Simulation summary

At the r2SCAN level, the (31-43) twin boundary in hexagonal close-packed osmium shows a minimum Os-Os distance of 2.34 Å. According to r2SCAN, an O atom (bonded to 1 In, 1 Ga and 2 Zn; 3.94 Å from the defect) at an O vacancy (charge 0; the missing O was bonded to 3 Ga; nearest metals Ga at 1.7 Å, Ga at 1.9 Å, Ga at 2.4 Å, Ga at 2.8 Å and Zn at 3.3 Å) in a-InGaZnO4 (cooling rate 3 K/ps) (remark: not checked against measurements; a learned potential made the glass; with the core hole its sign may differ) has a ΔE_B(O 1s, initial state) with respect to the pristine-film O average of 0.39 eV and an O 1s binding energy shift in the initial-state approximation, relative to the same atom without the defect of 0.14 eV.